{"formula": "diamond cubic Si", "sg": "No. 227", "case": "interstitial B atom (Bᵢ), charge 0, spin 1/2, about Cs symmetry, nucleus: Si with 4 Si at 2.32 to 2.38 Å, 4.58 Å from the atom with the most spin", "xc": "PBEsol on HSE06 geometries", "remark": "this charge is never the stable one; rough, as it's sensitive to the k-mesh; the isotropic part lacks core polarization", "isotropic ²⁹Si hyperfine parameter A_iso [MHz]": -2.03, "²⁹Si anisotropic HFCC A_aniso (A∥ = A_iso + 2A_aniso) [MHz]": -2.89}